First-principles data

At the DFT-r2SCAN level, As on the O site (AsO) in rocksalt MgO (charge-neutral, 1 unpaired spin) shows an As–Mg distance to the 6 nearest Mg neighbors of 2.33 Å and an As–Mg stretching force constant for the 6 nearest Mg neighbors of 9.7 eV/Å².